According to DFT-LDA, Pd1 Ru1 Si4 (R$\bar{3}$m) has a density of states N(E) averaged over approximately E$_{F}$ ± 0.4 eV of 0.365 states/eV per atom. According to DFT (PBEsol), Ga2 Hf1 Zr3 (Fmm2) has a density of states N(E) averaged over approximately E$_{F}$ ± 0.4 eV of 0.953 states/eV per atom and a mixing energy relative to Zr$_{2}$Ga and Hf$_{2}$Ga in the I4/mcm structure of 0.425 meV per atom. At the DFT (r2SCAN) level, In substituting for Ir (site 1 of 2) in RuIr3O8 (Cmmm) (1 in 6) shows a density of states N(E) averaged over approximately E$_{F}$ ± 0.4 eV of 0.474 states/eV per atom. According to DFT-LDA, a neutral vacancy on the titanium sublattice (VTi) in rock-salt titanium(III) nitride (Fm$\bar{3}$m) (32 atoms per supercell) (remark: doubtful: the k-mesh, or the interpolation on it, may be too coarse) has a density of states N(E) averaged over approximately E$_{F}$ ± 0.4 eV of 0.407 states/eV per atom. According to DFT (r2SCAN), TaNb2C3 (P2/m) has a density of states N(E) averaged over approximately E$_{F}$ ± 0.4 eV of 0.331 states/eV per atom. At the DFT-LDA level, a substitutional bromine impurity at the selenium site (BrSe) (site 6 of 7) in Pt3 S1 Se7 Ti1 (Pm) (dopant: Br, 7.14%) (remark: doubtful) shows a density of states N(E) averaged over approximately E$_{F}$ ± 0.4 eV of 0.295 states/eV per atom. At the LAK level, face-centered cubic elemental rhodium shows a density of states N(E) averaged over approximately E$_{F}$ ± 0.4 eV of 1.471 states/eV per atom. According to optB88-vdW, As3 Sn4 (R$\bar{3}$m) has a density of states N(E) averaged over approximately E$_{F}$ ± 0.4 eV of 0.326 states/eV per atom. According to DFT (r2SCAN), a neutral vacancy on the tellurium sublattice (VTe) (4-fold site) in Te4 Ti1 Zn1 (P2/m) (24 atoms per supercell) has a density of states N(E) averaged over approximately E$_{F}$ ± 0.4 eV of 0.425 states/eV per atom. According to DFT (PBEsol), a substitutional indium impurity at the tin site (InSn) (site 2 of 2) in Ge2 Sn1 (P3m1) (1/8 substitution) has a density of states N(E) averaged over approximately E$_{F}$ ± 0.4 eV of 0.134 states/eV per atom. According to DFT-LDA, Mo1 Si8 Ta2 Ti4 W1 (Amm2) has a density of states N(E) averaged over approximately E$_{F}$ ± 0.4 eV of 0.505 states/eV per atom. At the r2SCAN+rVV10 level, a substitutional tin impurity at the antimony site (SnSb) in Ge1 Sb1 Sc1 Te4 (R3m) (1/4 substitution) shows a density of states N(E) averaged over approximately E$_{F}$ ± 0.4 eV of 0.114 states/eV per atom. According to DFT (r2SCAN), Ge3 Pt4 Si1 (Pm) has a density of states N(E) averaged over approximately E$_{F}$ ± 0.4 eV of 0.250 states/eV per atom. According to DFT-LDA, a substitutional zirconium impurity at the titanium site (ZrTi) in As2 Li5 N1 Ti1 (P4/mmm) (1/4 substitution) has a density of states N(E) averaged over approximately E$_{F}$ ± 0.4 eV of 0.170 states/eV per atom. At the DFT (PBE) level, Mn substituting for Ir in Ir2P (Fm-3m) (1 in 16) shows a density of states N(E) averaged over approximately E$_{F}$ ± 0.4 eV of 0.329 states/eV per atom, a degree of spin polarisation around E$_{F}$ of -9.08 %, a cell spin magnetic moment of 3.337 Bohr magnetons and a maximum spin magnetic moment on a single atom of 2.927 Bohr magnetons. According to r2SCAN+rVV10, O4 Ti1 V1 (P$\bar{4}$2$_{1}$m) has a density of states N(E) averaged over approximately E$_{F}$ ± 0.4 eV of 0.351 states/eV per atom, a degree of spin polarisation around E$_{F}$ of 99.51 % and a maximum spin magnetic moment on a single atom of 0.803 Bohr magnetons. According to DFT (PBEsol), neutral oxygen at an interstitial site (O$_{i}$) in tetragonal lanthanum carbide (24 atoms per supercell) has a density of states N(E) averaged over approximately E$_{F}$ ± 0.4 eV of 0.260 states/eV per atom. According to DFT (r2SCAN), a neutral vacancy on the zirconium sublattice (VZr) (site 3 of 4) in C1 N5 Zr6 (P2/m) (24 atoms per supercell) has a density of states N(E) averaged over approximately E$_{F}$ ± 0.4 eV of 0.193 states/eV per atom. At the DFT (PBE) level, Ga1 In1 Pt1 (F$\bar{4}$3m) shows a density of states N(E) averaged over approximately E$_{F}$ ± 0.4 eV of 0.455 states/eV per atom. At the rev-vdW-DF2 level, a substitutional iron impurity at the platinum site (FePt) (next to 3 Se and 3 Te) in Pt2 Se3 Te1 (P3m1) (dopant: Fe, 12.5%) shows a density of states N(E) averaged over approximately E$_{F}$ ± 0.4 eV of 0.606 states/eV per atom, a degree of spin polarisation around E$_{F}$ of -3.27 %, a cell spin magnetic moment of 0.472 Bohr magnetons and a maximum spin magnetic moment on a single atom of 0.803 Bohr magnetons. According to DFT (r2SCAN), a neutral vacancy on the carbon sublattice (VC) in WC-type molybdenum monocarbide (36 atoms per supercell) has a density of states N(E) averaged over approximately E$_{F}$ ± 0.4 eV of 0.241 states/eV per atom. At the vdW-DF-cx level, Ni3 W4 (Fmm2) shows a density of states N(E) averaged over approximately E$_{F}$ ± 0.4 eV of 0.835 states/eV per atom. At the DFT (PBE) level, neutral oxygen at an interstitial site (O$_{i}$) in MoN (molybdenum mononitride) (P6$_{3}$/mmc) (32 atoms per supercell) shows a density of states N(E) averaged over approximately E$_{F}$ ± 0.4 eV of 0.416 states/eV per atom. According to DFT (PBEsol), C3 Ge1 Si3 Sn1 (P3m1) has a density of states N(E) averaged over approximately E$_{F}$ ± 0.4 eV of 0.137 states/eV per atom. At the DFT (PBEsol) level, Sn substituting for Ti in TiSe (Pnma) (6.25% Sn) shows a density of states N(E) averaged over approximately E$_{F}$ ± 0.4 eV of 0.630 states/eV per atom. At the DFT (PBEsol) level, a substitutional titanium impurity at the tantalum site (TiTa) (site 2 of 2) in C5 Nb1 Ta4 (C2/m) (1/12 substitution) shows a density of states N(E) averaged over approximately E$_{F}$ ± 0.4 eV of 0.320 states/eV per atom. At the DFT (r2SCAN) level, a substitutional silicon impurity at the nitrogen site (SiN) (next to 2 Ga and 2 In) in As1 Ga1 In2 N2 (C2) (1/10 substitution) shows a density of states N(E) averaged over approximately E$_{F}$ ± 0.4 eV of 0.099 states/eV per atom. At the WC level, Ga4 Ti5 (P6$_{3}$/mcm) shows a density of states N(E) averaged over approximately E$_{F}$ ± 0.4 eV of 1.050 states/eV per atom. At the DFT (r2SCAN) level, In3 Na5 O4 (Pmm2) shows a density of states N(E) averaged over approximately E$_{F}$ ± 0.4 eV of 0.116 states/eV per atom. According to PBE+D3(BJ), a substitutional bismuth impurity at the selenium site (BiSe) (site 5 of 8) in Mo2 Se8 Ta1 W1 (P3m1) (1/24 substitution) has a density of states N(E) averaged over approximately E$_{F}$ ± 0.4 eV of 0.192 states/eV per atom. At the DFT (PBEsol) level, In substituting for Al in B2 RuAl (Pm-3m) (1 in 16) shows a density of states N(E) averaged over approximately E$_{F}$ ± 0.4 eV of 0.743 states/eV per atom. According to RPBE, HfScSiGe (Pmn21) has a density of states N(E) averaged over approximately E$_{F}$ ± 0.4 eV of 0.464 states/eV per atom.